Crystal	Symmetry	Case	Theory	Remark	Hole effective mass mh* harmonically averaged over directions [mₑ]
beta-PbO	Pbcm, orthorhombic	at 3 GPa	rev-vdW-DF2	-	1.729
Cs4SrCaMg2Bi4	P1	-	r²SCAN	doubtful	1.925
C4H12Cl2CoN20	P4nc, tetragonal	-	vdW-DF	doubtful	1.637
SrIn2O4	C2/m, monoclinic	cell parameters taken from SrBi2O4	rev-vdW-DF2	-	2.162
Al7N3Sb2As2	P1, triclinic	-	PBEsol+D3	-	0.892
C18H14N2O2Te2	P2_1/c, monoclinic	-	r²SCAN	doubtful	3.209
C6Br6	P21/c	-0.75% biaxial strain in the (100) plane	N12	-	2.478
CdGa2O4	P-42m, tetragonal	-	TM	doubtful	0.725
CuGaTi2O6	R3	-3.6% biaxial strain in the (10-10) plane	PBEsol	doubtful	6.327
LiZn2ScO4	Ama2, orthorhombic	-	r²SCAN	doubtful	3.695
C5H5ClIAs	P2_1/m, monoclinic	at 2 GPa	HSE06+D3(BJ)	doubtful	2.065
CaZnCdWO6	R3, rhombohedral	-	LMBJ	-	2.946